Simulation summary

Crystal	Symmetry	System	Theory	Density of states N(E) averaged over approximately EF ± 0.4 eV [states/eV per atom]
cubic ZrNbMoIr	F-43m	Sn-for-Nb substitution (Sn_Nb), 25% Sn doping	vdW-DF3-opt2	0.437
trigonal AgAl5	P3m1	Ge-for-Al substitution (Ge_Al) (site 6 of 10), substitution level 1/40	SCAN+rVV10	0.362
Hf2O	Pnnm	-	mTASK	0.265
tetragonal V2Pd	P4/nmm	-	rev-vdW-DF2	0.947